Relaxed structures from a DFT study of these cases:
- a 2-atom Au cluster on hydroxylated monoclinic HfO2(-111), with 2.3 terminal OH and 2.3 bridging OH per nm²
- a single Au adatom on hydroxylated monoclinic HfO2(-111), with 2.3 terminal OH and 2.3 bridging OH per nm²
- a 3-atom Au cluster on hydroxylated monoclinic HfO2(-111), with 2.3 terminal OH and 2.3 bridging OH per nm²
- a 4-atom Au cluster on hydroxylated monoclinic HfO2(-111), with 2.3 terminal OH and 2.3 bridging OH per nm²
- a 5-atom Au cluster on hydroxylated monoclinic HfO2(-111), with 2.3 terminal OH and 2.3 bridging OH per nm²
- a 6-atom Au cluster on hydroxylated monoclinic HfO2(-111), with 2.3 terminal OH and 2.3 bridging OH per nm²

They can include metastable forms and reference structures, such as a clean host or a free molecule. Learned potentials proposed many of the starting structures, and made any amorphous part.

A slab (Au3H12Hf36O78, net moment 1 μB), relaxed in PBEsol with the first 45 atoms held:
129
Lattice="11.8704 0 0 -4.9449 11.0328 0 0 0 29.8" pbc="T T F"
H 5.752 0.768 2.002
H 0.146 4.445 2.002
H 6.412 8.123 2.002
O 6.536 0.736 2.554
O 0.931 4.414 2.554
O 7.197 8.091 2.554
H 7.313 2.318 2.788
H 1.708 5.995 2.788
H -3.897 9.673 2.788
O 7.826 3.063 3.194
O 2.221 6.74 3.194
O -3.384 10.418 3.194
O 10.59 0.437 3.717
O 4.985 4.115 3.717
O -0.62 7.792 3.717
O 4.18 0.523 3.891
O -1.425 4.201 3.891
O 4.84 7.878 3.891
O 1.743 1.993 4.308
Hf 9.5 2.306 4.263
O 8.008 5.67 4.308
Hf 3.895 5.984 4.263
O 2.403 9.348 4.308
Hf -1.71 9.662 4.263
Hf 6.26 0.164 4.484
O 8.253 0.694 4.527
Hf 3.756 2.563 4.467
Hf 0.655 3.842 4.484
O 2.648 4.372 4.527
Hf -1.849 6.241 4.467
Hf 6.92 7.519 4.484
O -2.957 8.05 4.527
Hf 4.416 9.918 4.467
Hf 0.508 0.409 4.787
Hf 6.773 4.087 4.787
Hf 1.168 7.764 4.787
O 5.818 2.115 5.187
O 0.212 5.793 5.187
O 6.478 9.47 5.187
O -0.556 2.245 5.378
O 5.71 5.923 5.378
O 0.105 9.6 5.378
O 8.502 3.201 5.728
O 2.897 6.879 5.728
O -2.708 10.556 5.728
O 3.7 2.779 6.441
O -1.903 6.446 6.431
O 4.362 10.127 6.43
O 6.612 0.158 6.792
O 1.02 3.827 6.803
O 7.27 7.505 6.782
O 0.214 0.307 6.938
O 6.476 3.977 6.94
O 0.869 7.649 6.94
Hf 5.475 1.986 7.307
Hf -0.107 5.649 7.292
Hf 6.152 9.327 7.284
Hf -0.259 2.287 7.545
Hf 5.998 5.958 7.549
Hf 0.395 9.637 7.54
O 4.219 0.41 7.602
O -1.383 4.094 7.599
O 4.879 7.771 7.604
O 9.625 1.689 7.677
Hf 8.512 3.504 7.747
O 4.025 5.358 7.689
O -1.584 9.042 7.676
Hf 2.903 7.164 7.753
Hf -2.703 10.854 7.756
Hf 8.365 0.123 7.972
Hf 2.783 3.787 8.034
Hf -2.846 7.483 7.976
O 2.426 9.15 8.345
O 1.767 1.801 8.381
O 8.023 5.481 8.356
O 7.242 1.952 8.521
O 1.635 5.618 8.525
O -3.98 9.305 8.495
O -1.061 6.685 8.833
O 5.211 10.365 8.832
O 4.55 2.971 8.877
O -0.291 2.543 9.574
O 5.963 6.239 9.578
O 0.378 9.897 9.571
O 8.819 3.527 9.905
O 3.195 7.207 9.918
O -2.413 10.854 9.912
O -3.177 7.351 10.069
O 3.087 11.02 10.064
O 2.481 3.673 10.151
Hf 1.455 1.685 10.526
Hf 7.719 5.376 10.5
Hf 2.126 9.034 10.49
Hf 7.605 1.94 10.733
O -0.031 5.081 10.705
O 6.261 8.79 10.734
O 5.619 1.367 10.776
Hf 1.948 5.629 10.813
Hf -1.134 6.888 10.795
Hf -3.615 9.292 10.793
Hf 5.152 10.585 10.79
Hf 4.504 3.116 10.927
O 6.516 3.769 10.906
O 0.238 0.107 11.012
Hf -1.256 3.481 11.041
Hf 5.014 7.212 11.038
O 0.885 7.456 10.989
Hf -0.608 10.785 11.058
O 9.627 1.579 11.413
O -1.554 8.919 11.418
O 3.997 5.409 11.54
O 3.924 9.053 11.549
O 3.252 1.573 11.558
O -2.351 5.348 11.553
O 0.414 2.737 12.076
O 6.694 6.429 12.063
O 1.082 10.021 12.085
H 0.923 3.558 12.463
H 7.227 7.207 12.473
H 1.63 10.755 12.501
O 7.391 1.169 12.743
O 1.565 4.948 12.701
O 7.952 8.624 12.699
H 8.258 1.135 13.19
H 2.305 4.849 13.344
H -3.143 8.577 13.28
Au 4.518 4.485 13.412
Au 5.977 2.414 13.813
Au 4.901 3.733 15.855

A slab (Au3H12Hf36O78, net moment 1 μB), relaxed in rev-vdW-DF2 with the first 45 atoms held:
129
Lattice="11.8704 0 0 -4.9449 11.0328 0 0 0 29.8" pbc="T T F"
H 5.752 0.768 2.002
H 0.146 4.445 2.002
H 6.412 8.123 2.002
O 6.536 0.736 2.554
O 0.931 4.414 2.554
O 7.197 8.091 2.554
H 7.313 2.318 2.788
H 1.708 5.995 2.788
H -3.897 9.673 2.788
O 7.826 3.063 3.194
O 2.221 6.74 3.194
O -3.384 10.418 3.194
O 10.59 0.437 3.717
O 4.985 4.115 3.717
O -0.62 7.792 3.717
O 4.18 0.523 3.891
O -1.425 4.201 3.891
O 4.84 7.878 3.891
O 1.743 1.993 4.308
Hf 9.5 2.306 4.263
O 8.008 5.67 4.308
Hf 3.895 5.984 4.263
O 2.403 9.348 4.308
Hf -1.71 9.662 4.263
Hf 6.26 0.164 4.484
O 8.253 0.694 4.527
Hf 3.756 2.563 4.467
Hf 0.655 3.842 4.484
O 2.648 4.372 4.527
Hf -1.849 6.241 4.467
Hf 6.92 7.519 4.484
O -2.957 8.05 4.527
Hf 4.416 9.918 4.467
Hf 0.508 0.409 4.787
Hf 6.773 4.087 4.787
Hf 1.168 7.764 4.787
O 5.818 2.115 5.187
O 0.212 5.793 5.187
O 6.478 9.47 5.187
O -0.556 2.245 5.378
O 5.71 5.923 5.378
O 0.105 9.6 5.378
O 8.502 3.201 5.728
O 2.897 6.879 5.728
O -2.708 10.556 5.728
O -1.911 6.441 6.446
O 4.355 10.12 6.445
O 3.695 2.776 6.458
O 6.614 0.156 6.807
O 1.021 3.823 6.819
O 7.272 7.5 6.797
O 0.21 0.302 6.956
O 6.472 3.972 6.96
O 0.865 7.646 6.957
Hf 5.474 1.988 7.331
Hf -0.109 5.651 7.314
Hf 6.152 9.329 7.307
O 4.217 0.409 7.633
Hf -0.262 2.281 7.573
O -1.385 4.091 7.634
Hf 5.996 5.952 7.577
O 4.879 7.768 7.642
Hf 0.392 9.633 7.567
O 9.621 1.679 7.686
O 4.022 5.349 7.699
O -1.587 9.033 7.686
Hf 8.508 3.495 7.765
Hf 2.9 7.158 7.77
Hf -2.706 10.844 7.774
Hf 8.361 0.112 8.003
Hf -2.852 7.472 8.009
Hf 2.777 3.777 8.065
O 1.771 1.794 8.412
O 8.024 5.474 8.39
O 2.428 9.144 8.377
O -3.984 9.297 8.529
O 7.235 1.946 8.56
O 1.631 5.614 8.555
O 4.551 2.969 8.926
O -1.062 6.685 8.873
O 5.215 10.363 8.875
O -0.299 2.515 9.618
O 5.953 6.206 9.625
O 0.372 9.888 9.613
O 8.819 3.518 9.943
O 3.197 7.195 9.958
O -2.412 10.843 9.951
O -3.186 7.336 10.125
O 3.081 11.005 10.115
O 2.462 3.658 10.204
Hf 2.126 9.024 10.537
Hf 1.46 1.667 10.568
Hf 7.72 5.358 10.551
O -0.038 5.056 10.72
O 5.614 1.354 10.835
Hf 7.602 1.924 10.801
O 6.256 8.761 10.77
Hf 5.151 10.57 10.847
Hf 1.939 5.618 10.874
Hf -1.137 6.876 10.851
Hf -3.62 9.278 10.868
Hf 4.498 3.118 10.99
O 6.517 3.756 10.995
O 0.876 7.45 11.026
O 0.235 0.095 11.074
Hf -1.265 3.466 11.097
Hf 5.004 7.19 11.098
Hf -0.613 10.775 11.119
O 9.633 1.565 11.47
O -1.556 8.903 11.483
O 3.241 1.562 11.634
O -2.355 5.329 11.634
O 3.997 5.365 11.585
O 3.919 9.032 11.627
O 6.684 6.396 12.143
O 0.408 2.71 12.157
O 1.077 9.994 12.159
H 0.899 3.486 12.577
H 7.203 7.139 12.585
H 1.62 10.705 12.6
O 7.4 1.193 12.823
O 1.503 5.073 12.792
O 7.938 8.685 12.796
H 8.251 1.171 13.297
H -3.18 8.671 13.409
Au 4.439 4.474 13.534
H 2.162 5.077 13.516
Au 5.899 2.371 13.95
Au 4.705 3.677 15.996

A slab (Au4H12Hf36O78), relaxed in r2SCAN+rVV10 with the first 45 atoms held:
130
Lattice="11.8704 0 0 -4.9449 11.0328 0 0 0 29.8" pbc="T T F"
H 5.752 0.768 2.002
H 0.146 4.445 2.002
H 6.412 8.123 2.002
O 6.536 0.736 2.554
O 0.931 4.414 2.554
O 7.197 8.091 2.554
H 7.313 2.318 2.788
H 1.708 5.995 2.788
H -3.897 9.673 2.788
O 7.826 3.063 3.194
O 2.221 6.74 3.194
O -3.384 10.418 3.194
O 10.59 0.437 3.717
O 4.985 4.115 3.717
O -0.62 7.792 3.717
O 4.18 0.523 3.891
O -1.425 4.201 3.891
O 4.84 7.878 3.891
O 1.743 1.993 4.308
Hf 9.5 2.306 4.263
O 8.008 5.67 4.308
Hf 3.895 5.984 4.263
O 2.403 9.348 4.308
Hf -1.71 9.662 4.263
Hf 6.26 0.164 4.484
O 8.253 0.694 4.527
Hf 3.756 2.563 4.467
Hf 0.655 3.842 4.484
O 2.648 4.372 4.527
Hf -1.849 6.241 4.467
Hf 6.92 7.519 4.484
O -2.957 8.05 4.527
Hf 4.416 9.918 4.467
Hf 0.508 0.409 4.787
Hf 6.773 4.087 4.787
Hf 1.168 7.764 4.787
O 5.818 2.115 5.187
O 0.212 5.793 5.187
O 6.478 9.47 5.187
O -0.556 2.245 5.378
O 5.71 5.923 5.378
O 0.105 9.6 5.378
O 8.502 3.201 5.728
O 2.897 6.879 5.728
O -2.708 10.556 5.728
O 3.704 2.782 6.438
O -1.898 6.451 6.43
O 4.365 10.141 6.435
O 6.612 0.164 6.801
O 1.022 3.83 6.795
O 7.278 7.51 6.778
O 0.2 0.294 6.945
O 6.464 3.973 6.943
O 0.865 7.658 6.95
Hf 5.48 1.989 7.309
Hf -0.103 5.654 7.282
Hf 6.151 9.337 7.291
Hf -0.271 2.285 7.546
Hf 5.992 5.962 7.54
O 4.211 0.408 7.587
O -1.38 4.086 7.574
O 4.871 7.774 7.565
Hf 0.385 9.656 7.591
O 9.63 1.681 7.695
Hf 8.518 3.499 7.744
O 4.021 5.365 7.714
Hf 2.903 7.188 7.745
O -1.578 9.026 7.704
Hf -2.693 10.838 7.759
Hf 8.358 0.117 7.993
Hf 2.769 3.786 8.013
Hf -2.854 7.463 7.977
O 1.757 1.788 8.348
O 8.041 5.474 8.326
O 2.42 9.175 8.344
O 7.24 1.962 8.529
O 1.623 5.641 8.531
O -3.982 9.296 8.525
O -1.066 6.621 8.836
O 4.514 2.936 8.873
O 5.192 10.32 8.855
O 6.04 6.349 9.541
O -0.28 2.595 9.588
O 0.407 9.993 9.633
O 8.868 3.545 9.901
O 3.2 7.262 9.89
O -2.386 10.848 9.92
O 8.031 0.004 10.106
O 2.394 3.686 10.104
O -3.188 7.327 10.07
Hf 1.459 1.661 10.467
Hf 7.747 5.387 10.475
Hf 2.123 9.069 10.495
O 6.489 3.82 10.703
Hf 7.616 1.992 10.756
Hf 2.016 5.646 10.757
Hf -1.099 6.87 10.782
Hf -3.58 9.28 10.792
Hf 5.157 10.562 10.816
Hf 4.499 3.247 10.875
O 0.037 5.057 10.921
O 6.295 8.767 10.852
O 0.244 0.076 10.956
O 5.675 1.404 10.973
Hf 5.009 7.185 11.018
O 0.91 7.447 10.954
Hf -1.265 3.467 11.079
Hf -0.639 10.867 11.195
O 4.071 5.305 11.25
O -1.503 8.832 11.288
O 9.668 1.528 11.392
O 3.249 1.681 11.383
O -2.345 5.351 11.574
O 3.921 9.021 11.574
O 0.398 2.605 12.13
O 6.639 6.324 12.095
O 1.104 9.998 12.131
H 7.138 7.039 12.547
H 0.98 3.118 12.707
O 7.753 2.635 12.772
O -3.746 8.57 12.79
O 1.985 5.44 12.87
H 1.077 9.632 13.018
H -2.986 8.058 13.09
H 8.37 2.144 13.323
H 1.177 5.574 13.37
Au -2.407 10.378 13.514
Au 5.827 3.089 13.616
Au 3.49 4.081 13.682
Au 3.812 1.435 14.073

A slab (Au4H12Hf36O78), relaxed in r2SCAN+rVV10 with the first 45 atoms held:
130
Lattice="11.8704 0 0 -4.9449 11.0328 0 0 0 29.8" pbc="T T F"
H 5.752 0.768 2.002
H 0.146 4.445 2.002
H 6.412 8.123 2.002
O 6.536 0.736 2.554
O 0.931 4.414 2.554
O 7.197 8.091 2.554
H 7.313 2.318 2.788
H 1.708 5.995 2.788
H -3.897 9.673 2.788
O 7.826 3.063 3.194
O 2.221 6.74 3.194
O -3.384 10.418 3.194
O 10.59 0.437 3.717
O 4.985 4.115 3.717
O -0.62 7.792 3.717
O 4.18 0.523 3.891
O -1.425 4.201 3.891
O 4.84 7.878 3.891
O 1.743 1.993 4.308
Hf 9.5 2.306 4.263
O 8.008 5.67 4.308
Hf 3.895 5.984 4.263
O 2.403 9.348 4.308
Hf -1.71 9.662 4.263
Hf 6.26 0.164 4.484
O 8.253 0.694 4.527
Hf 3.756 2.563 4.467
Hf 0.655 3.842 4.484
O 2.648 4.372 4.527
Hf -1.849 6.241 4.467
Hf 6.92 7.519 4.484
O -2.957 8.05 4.527
Hf 4.416 9.918 4.467
Hf 0.508 0.409 4.787
Hf 6.773 4.087 4.787
Hf 1.168 7.764 4.787
O 5.818 2.115 5.187
O 0.212 5.793 5.187
O 6.478 9.47 5.187
O -0.556 2.245 5.378
O 5.71 5.923 5.378
O 0.105 9.6 5.378
O 8.502 3.201 5.728
O 2.897 6.879 5.728
O -2.708 10.556 5.728
O 3.703 2.776 6.439
O -1.901 6.45 6.434
O 4.359 10.127 6.429
O 6.618 0.16 6.783
O 1.011 3.835 6.802
O 7.278 7.497 6.785
O 0.203 0.308 6.944
O 6.466 3.97 6.945
O 0.862 7.649 6.943
Hf 5.492 1.98 7.295
Hf -0.119 5.661 7.299
Hf 6.159 9.332 7.284
Hf 5.993 5.955 7.548
Hf 0.39 9.639 7.543
O 4.217 0.415 7.585
Hf -0.276 2.295 7.593
O -1.39 4.089 7.593
O 4.884 7.764 7.594
O 9.627 1.685 7.701
O 4.016 5.353 7.683
Hf 2.913 7.175 7.742
O -1.575 9.036 7.701
Hf -2.702 10.853 7.75
Hf 8.518 3.495 7.759
Hf 8.36 0.115 7.979
Hf 2.754 3.785 7.996
Hf -2.846 7.469 7.989
O 2.436 9.153 8.33
O 1.761 1.803 8.356
O 8.025 5.471 8.351
O 7.23 1.953 8.537
O 1.631 5.633 8.531
O -3.976 9.313 8.492
O 5.201 10.342 8.82
O 4.539 2.969 8.863
O -1.075 6.626 8.858
O -0.252 2.632 9.636
O 5.964 6.208 9.584
O 0.414 9.985 9.558
O 8.824 3.523 9.937
O 3.247 7.216 9.9
O -2.402 10.896 9.907
O 2.42 3.667 10.108
O -3.192 7.36 10.066
O 3.069 11.001 10.074
Hf 1.457 1.687 10.502
Hf 7.718 5.358 10.494
Hf 2.147 9.058 10.478
Hf 2.013 5.656 10.738
O 0.884 7.494 10.742
O 6.264 8.715 10.73
Hf 7.629 1.934 10.784
Hf 4.495 3.197 10.825
Hf -1.106 6.93 10.828
Hf -3.614 9.279 10.799
Hf 5.169 10.54 10.774
O 5.632 1.397 10.862
O 0.25 0.072 10.994
O 6.509 3.756 10.996
O 0.059 5.092 10.975
Hf -0.605 10.834 11.033
Hf 5.009 7.146 11.066
Hf -1.297 3.524 11.191
O 9.702 1.483 11.27
O 4.038 5.199 11.406
O -2.353 5.403 11.441
O -1.539 8.947 11.377
O 3.256 1.651 11.578
O 3.927 9.026 11.579
O 0.438 2.641 12.131
O 6.679 6.373 12.109
O 1.052 9.999 12.108
H 7.207 7.112 12.512
H 1.539 10.717 12.559
O -3.886 8.682 12.722
O 7.493 1.28 12.818
O 2.084 6.257 12.772
H 0.371 2.225 12.994
H 8.222 0.707 13.086
H -3.08 8.56 13.244
H 2.709 5.778 13.324
Au 8.839 3.025 13.485
Au 0.314 6.796 13.744
Au -1.748 5.066 14.166
Au -1.688 7.57 15.062

A slab (Au4H12Hf36O78), relaxed in r2SCAN+rVV10 with the first 45 atoms held:
130
Lattice="11.8704 0 0 -4.9449 11.0328 0 0 0 29.8" pbc="T T F"
H 5.752 0.768 2.002
H 0.146 4.445 2.002
H 6.412 8.123 2.002
O 6.536 0.736 2.554
O 0.931 4.414 2.554
O 7.197 8.091 2.554
H 7.313 2.318 2.788
H 1.708 5.995 2.788
H -3.897 9.673 2.788
O 7.826 3.063 3.194
O 2.221 6.74 3.194
O -3.384 10.418 3.194
O 10.59 0.437 3.717
O 4.985 4.115 3.717
O -0.62 7.792 3.717
O 4.18 0.523 3.891
O -1.425 4.201 3.891
O 4.84 7.878 3.891
O 1.743 1.993 4.308
Hf 9.5 2.306 4.263
O 8.008 5.67 4.308
Hf 3.895 5.984 4.263
O 2.403 9.348 4.308
Hf -1.71 9.662 4.263
Hf 6.26 0.164 4.484
O 8.253 0.694 4.527
Hf 3.756 2.563 4.467
Hf 0.655 3.842 4.484
O 2.648 4.372 4.527
Hf -1.849 6.241 4.467
Hf 6.92 7.519 4.484
O -2.957 8.05 4.527
Hf 4.416 9.918 4.467
Hf 0.508 0.409 4.787
Hf 6.773 4.087 4.787
Hf 1.168 7.764 4.787
O 5.818 2.115 5.187
O 0.212 5.793 5.187
O 6.478 9.47 5.187
O -0.556 2.245 5.378
O 5.71 5.923 5.378
O 0.105 9.6 5.378
O 8.502 3.201 5.728
O 2.897 6.879 5.728
O -2.708 10.556 5.728
O 3.705 2.769 6.435
O -1.906 6.447 6.429
O 4.363 10.128 6.437
O 6.611 0.153 6.803
O 1.011 3.822 6.787
O 7.273 7.513 6.786
O 0.204 0.292 6.944
O 6.472 3.973 6.941
O 0.865 7.663 6.945
Hf 5.487 1.984 7.3
Hf -0.106 5.657 7.286
Hf 6.153 9.335 7.295
Hf -0.27 2.276 7.542
Hf 5.992 5.958 7.543
O 4.221 0.414 7.61
O -1.378 4.087 7.596
O 4.884 7.771 7.597
Hf 0.381 9.645 7.594
O 9.62 1.673 7.683
Hf 8.52 3.498 7.742
O 4.024 5.361 7.69
O -1.59 9.036 7.694
Hf 2.904 7.18 7.751
Hf -2.691 10.851 7.759
Hf 8.358 0.105 7.988
Hf 2.761 3.794 7.989
Hf -2.852 7.467 7.979
O 1.763 1.793 8.349
O 8.032 5.471 8.337
O 2.417 9.158 8.363
O 7.238 1.953 8.525
O 1.635 5.638 8.487
O -3.976 9.304 8.533
O -1.068 6.665 8.824
O 4.552 2.98 8.861
O 5.197 10.325 8.862
O -0.293 2.53 9.571
O 6.005 6.27 9.566
O 0.387 9.956 9.634
O 8.832 3.535 9.903
O 3.202 7.218 9.914
O -2.396 10.875 9.934
O 2.418 3.684 10.062
O -3.198 7.32 10.073
O 3.087 11.023 10.1
Hf 1.458 1.682 10.493
Hf 7.748 5.379 10.489
Hf 2.107 9.044 10.51
Hf 7.609 1.952 10.737
O -0.003 5.049 10.722
Hf 4.507 3.25 10.834
Hf 1.991 5.602 10.799
Hf -1.098 6.869 10.78
O 6.278 8.758 10.846
Hf -3.59 9.286 10.782
Hf 5.155 10.561 10.821
O 5.637 1.401 10.906
O 6.524 3.796 10.88
O 0.237 0.084 10.982
Hf -1.248 3.473 11.041
Hf 4.997 7.155 11.035
O 0.908 7.432 10.978
Hf -0.647 10.864 11.187
O -1.52 8.843 11.283
O 9.642 1.562 11.411
O 3.26 1.727 11.433
O 4.063 5.271 11.38
O -2.339 5.338 11.579
O 3.913 9.023 11.574
O 0.415 2.702 12.095
O 6.658 6.342 12.105
O 1.077 9.997 12.144
H 0.941 3.442 12.502
H 7.152 7.072 12.538
O 1.719 4.994 12.716
O 7.465 1.826 12.848
O -3.735 8.587 12.796
H 1.553 10.567 12.761
H -2.977 8.066 13.088
H 2.518 4.868 13.248
H 8.303 1.822 13.319
Au -2.528 10.427 13.463
Au 5.871 2.807 13.782
Au 3.557 1.482 14.228
Au 4.005 3.983 15.004

A slab (Au4H12Hf36O78), relaxed in r2SCAN+rVV10 with the first 45 atoms held:
130
Lattice="11.8704 0 0 -4.9449 11.0328 0 0 0 29.8" pbc="T T F"
H 5.752 0.768 2.002
H 0.146 4.445 2.002
H 6.412 8.123 2.002
O 6.536 0.736 2.554
O 0.931 4.414 2.554
O 7.197 8.091 2.554
H 7.313 2.318 2.788
H 1.708 5.995 2.788
H -3.897 9.673 2.788
O 7.826 3.063 3.194
O 2.221 6.74 3.194
O -3.384 10.418 3.194
O 10.59 0.437 3.717
O 4.985 4.115 3.717
O -0.62 7.792 3.717
O 4.18 0.523 3.891
O -1.425 4.201 3.891
O 4.84 7.878 3.891
O 1.743 1.993 4.308
Hf 9.5 2.306 4.263
O 8.008 5.67 4.308
Hf 3.895 5.984 4.263
O 2.403 9.348 4.308
Hf -1.71 9.662 4.263
Hf 6.26 0.164 4.484
O 8.253 0.694 4.527
Hf 3.756 2.563 4.467
Hf 0.655 3.842 4.484
O 2.648 4.372 4.527
Hf -1.849 6.241 4.467
Hf 6.92 7.519 4.484
O -2.957 8.05 4.527
Hf 4.416 9.918 4.467
Hf 0.508 0.409 4.787
Hf 6.773 4.087 4.787
Hf 1.168 7.764 4.787
O 5.818 2.115 5.187
O 0.212 5.793 5.187
O 6.478 9.47 5.187
O -0.556 2.245 5.378
O 5.71 5.923 5.378
O 0.105 9.6 5.378
O 8.502 3.201 5.728
O 2.897 6.879 5.728
O -2.708 10.556 5.728
O 3.708 2.791 6.432
O -1.899 6.467 6.435
O 4.37 10.138 6.431
O 6.623 0.154 6.779
O 1.01 3.842 6.8
O 7.288 7.513 6.797
O 6.467 3.974 6.945
O 0.862 7.654 6.944
O 0.205 0.306 6.95
Hf 5.496 1.977 7.287
Hf -0.124 5.663 7.305
Hf 6.16 9.334 7.286
O 4.211 0.418 7.544
Hf 5.996 5.964 7.545
Hf 0.391 9.641 7.538
Hf -0.273 2.302 7.591
O -1.394 4.088 7.571
O 4.883 7.766 7.559
O 9.634 1.672 7.714
O 4.029 5.354 7.704
Hf 2.913 7.179 7.74
O -1.578 9.042 7.727
Hf -2.702 10.87 7.742
Hf 8.516 3.487 7.759
Hf 8.361 0.113 7.984
Hf 2.755 3.793 7.989
Hf -2.837 7.469 8.009
O 1.764 1.816 8.338
O 8.021 5.47 8.342
O 2.437 9.15 8.328
O 7.23 1.941 8.52
O 1.638 5.639 8.524
O -3.98 9.323 8.531
O 4.533 2.938 8.86
O -1.092 6.603 8.872
O 5.197 10.291 8.854
O 0.462 10.079 9.532
O -0.233 2.67 9.622
O 5.995 6.299 9.581
O 8.831 3.515 9.916
O 3.268 7.224 9.891
O -2.397 10.943 9.89
O 2.434 3.689 10.098
O -3.207 7.37 10.098
O 3.077 11.008 10.08
Hf 1.468 1.719 10.493
Hf 7.732 5.348 10.461
Hf 2.161 9.068 10.467
Hf 2.026 5.672 10.739
O 0.891 7.505 10.676
Hf 7.653 1.933 10.794
Hf 4.51 3.208 10.813
Hf -3.59 9.327 10.756
Hf 5.16 10.561 10.805
O 0.256 0.1 10.949
O 5.657 1.404 10.929
O 6.513 3.767 10.924
Hf -1.1 6.928 10.863
O 6.308 8.744 10.945
O 0.086 5.101 10.993
Hf -0.596 10.868 11.003
Hf 5.006 7.153 11.079
O 9.73 1.507 11.239
Hf -1.284 3.528 11.194
O -1.534 8.984 11.242
O 4.072 5.201 11.383
O -2.351 5.37 11.394
O 3.265 1.673 11.566
O 3.925 9.012 11.558
O 0.462 2.65 12.124
O 6.67 6.282 12.131
O 0.976 9.927 12.117
O 2.22 6.392 12.739
H 7.255 6.813 12.688
H 0.714 9.21 12.722
O 7.638 1.425 12.8
O -3.6 9.094 12.871
H 0.396 2.267 13.002
H 6.806 1.249 13.249
H 2.83 5.888 13.287
H 7.461 9.223 13.371
Au 9.003 2.995 13.551
Au 0.302 6.834 13.601
Au -2.054 7.775 13.688
Au -1.674 5.128 14.099

A slab (Au4H12Hf36O78), relaxed in r2SCAN+rVV10 with the first 45 atoms held:
130
Lattice="11.8704 0 0 -4.9449 11.0328 0 0 0 29.8" pbc="T T F"
H 5.752 0.768 2.002
H 0.146 4.445 2.002
H 6.412 8.123 2.002
O 6.536 0.736 2.554
O 0.931 4.414 2.554
O 7.197 8.091 2.554
H 7.313 2.318 2.788
H 1.708 5.995 2.788
H -3.897 9.673 2.788
O 7.826 3.063 3.194
O 2.221 6.74 3.194
O -3.384 10.418 3.194
O 10.59 0.437 3.717
O 4.985 4.115 3.717
O -0.62 7.792 3.717
O 4.18 0.523 3.891
O -1.425 4.201 3.891
O 4.84 7.878 3.891
O 1.743 1.993 4.308
Hf 9.5 2.306 4.263
O 8.008 5.67 4.308
Hf 3.895 5.984 4.263
O 2.403 9.348 4.308
Hf -1.71 9.662 4.263
Hf 6.26 0.164 4.484
O 8.253 0.694 4.527
Hf 3.756 2.563 4.467
Hf 0.655 3.842 4.484
O 2.648 4.372 4.527
Hf -1.849 6.241 4.467
Hf 6.92 7.519 4.484
O -2.957 8.05 4.527
Hf 4.416 9.918 4.467
Hf 0.508 0.409 4.787
Hf 6.773 4.087 4.787
Hf 1.168 7.764 4.787
O 5.818 2.115 5.187
O 0.212 5.793 5.187
O 6.478 9.47 5.187
O -0.556 2.245 5.378
O 5.71 5.923 5.378
O 0.105 9.6 5.378
O 8.502 3.201 5.728
O 2.897 6.879 5.728
O -2.708 10.556 5.728
O 3.707 2.775 6.433
O -1.902 6.462 6.43
O 4.364 10.132 6.435
O 6.618 0.157 6.804
O 1.015 3.823 6.788
O 7.281 7.513 6.784
O 0.204 0.297 6.942
O 6.472 3.974 6.943
O 0.865 7.666 6.945
Hf 5.488 1.982 7.298
Hf -0.106 5.659 7.288
Hf 6.157 9.332 7.292
Hf -0.268 2.279 7.546
Hf 5.999 5.962 7.541
O 4.22 0.413 7.589
O -1.379 4.09 7.577
O 4.88 7.771 7.578
Hf 0.389 9.65 7.597
O 9.624 1.675 7.688
Hf 8.523 3.501 7.737
O 4.033 5.357 7.706
Hf 2.904 7.178 7.748
O -1.577 9.04 7.708
Hf -2.691 10.854 7.759
Hf 8.364 0.108 7.991
Hf 2.761 3.797 7.988
Hf -2.847 7.479 7.985
O 8.049 5.477 8.327
O 1.763 1.793 8.351
O 2.425 9.152 8.358
O 7.242 1.957 8.532
O 1.632 5.641 8.491
O -3.971 9.311 8.52
O -1.068 6.658 8.835
O 4.537 2.944 8.861
O 5.2 10.321 8.854
O -0.289 2.559 9.575
O 6.035 6.313 9.551
O 0.419 9.998 9.635
O 8.862 3.543 9.889
O 3.215 7.213 9.913
O -2.379 10.883 9.94
O 2.424 3.693 10.062
O -3.202 7.331 10.089
O 3.087 11.023 10.1
Hf 1.462 1.688 10.488
Hf 7.777 5.379 10.46
Hf 2.128 9.042 10.505
Hf 7.636 1.977 10.723
O 6.504 3.82 10.738
Hf 4.51 3.253 10.829
O 0.008 5.047 10.753
Hf 1.997 5.601 10.808
Hf -1.097 6.874 10.793
O 6.299 8.732 10.815
Hf -3.576 9.304 10.794
Hf 5.167 10.547 10.814
O 0.244 0.094 10.953
O 5.685 1.424 11.003
Hf 5.01 7.164 11.016
O 0.921 7.431 10.993
Hf -1.247 3.475 11.065
Hf -0.621 10.886 11.197
O -1.509 8.844 11.27
O 9.656 1.515 11.385
O 3.261 1.73 11.439
O 4.079 5.267 11.39
O -2.33 5.338 11.57
O 3.929 9.009 11.573
O 0.422 2.694 12.107
O 6.642 6.286 12.125
O 1.118 9.994 12.127
H 0.951 3.434 12.511
O 7.788 2.66 12.746
O 1.739 4.994 12.731
H 6.392 5.581 12.745
O -3.788 9.063 12.854
H 1.034 9.583 12.991
H 2.555 4.856 13.237
H 8.401 2.158 13.294
H 8.079 8.186 13.251
Au -2.221 10.418 13.522
Au 6.029 3.201 13.721
Au 4.019 1.417 14.194
Au 3.982 3.985 14.955
